compound  space group  case  functional  remark  result
PtRe  #187  -  DFT-r2SCAN  -  average volume per atom 14.8 Å^3/atom
ordered Ge0.125Si0.875  #186  -  DFT-HSE06  -  computed minimum direct energy gap 0.77 eV; computed Eg (with SOC) 0.74 eV; density 2.74 g/cc; decomposition energy ΔEd (compound minus competing phases) 18 meV per atom
LaB5C3NH3  Cm  -  DFT-HSE06  -  magnetic moment 0.00 μ_B/atom
Y4MnS7  Cm  -  DFT-r2SCAN  -  average volume per atom 22.0 Å^3/atom
Pa3Ge  #86  -  DFT-r2SCAN  -  magnetic moment 0.00 μ_B/atom
Fe4O5  #63  -  r2SCAN+U  -  computed Eg 1.18 eV
SnZr2N4  #227  (210)-oriented surface  r2SCAN+rVV10  -  surface energy σ 1.88 J m⁻²
TiMn2O5  #36  -  DFT-HSE06  -  maximum local magnetic moment 3.23 μB; energetic preference for ferromagnetism over the lowest-lying alternative ordering -19 meV per magnetic atom
Ti5Re4  P-3m1  -  DFT-r2SCAN  -  magnetic moment 0.00 μ_B/atom
NaBa2La4Zn14Al6  I4/mmm  -  r2SCAN+rVV10  -  formation energy per atom -0.39 eV/atom
Nb4SiC3 MAX phase  -  (10-10)-oriented surface  DFT-r2SCAN  -  vacuum work function 3.79 eV
Ge2NbOF7  #7  (10-2)-oriented surface  r2SCAN+rVV10  -  surface energy σ 0.15 J m⁻²
V4Ti3CoS14  #143  (0001)-oriented surface  DFT-r2SCAN  on the S side of (0001), next to S  dissociative adsorption barrier of gas-phase H2 (r2SCAN) 1.21 eV; r²SCAN transition state energy for dissociative chemisorption of H2 1.21 eV; r2SCAN energy of H2 fragments coadsorbed on neighboring sites -0.31 eV
Ag2PtF  #160  -  DFT-r2SCAN  -  density 12.19 g/cc; decomposition energy ΔEd (compound minus competing phases) 27 meV per atom; DOS at the Fermi level 0.24 per eV per atom
Nb2IF4  #229  (411)-oriented surface  r2SCAN+rVV10  -  surface energy σ 0.33 J m⁻²
Pa3TlO8  #166  -  DFT-PBEsol  -  modulus of rigidity (G) 50 GPa; Young's modulus 131 GPa
Sc4Ge2AsSe  R-3m  -  DFT-r2SCAN  -  formation energy per atom -1.26 eV/atom
Ba2Cs2Te3  #199  -  DFT-HSE06  -  computed Eg 2.78 eV
CaZnC4  P6/mmm  -  r2SCAN+rVV10  -  incompressibility 100 GPa
LuHO (lutetium oxyhydride)  #216  -  DD-r2SCANH with spin-orbit coupling  -  computed Eg 5.82 eV
ReMo5AsTe7  #2  -  DFT-r2SCAN  -  modulus of rigidity (G) 19 GPa; Young's modulus 48 GPa
PbBe2Hf6Si4Te2  #65  -  r2SCAN+rVV10  -  average surface energy γ_avg of the Wulff particle 0.84 J m⁻²; relative area of the most exposed facet family in the Wulff construction 64 %; Wulff shape flatness 3.78; crystal elongation from the Wulff construction 1.1; Wulff shape sphericity Ψ 0.68; formation energy ΔEf for a 5 nm crystallite -0.564 eV/atom
Pt3B  Cm  -  DFT-r2SCAN  -  formation energy per atom -0.23 eV/atom
GdGe15Te31I  #1  -  r2SCAN+rVV10  -  density 5.44 g/cc; decomposition energy ΔEd (compound minus competing phases) 63 meV per atom; cohesive energy Ec 3.09 eV/atom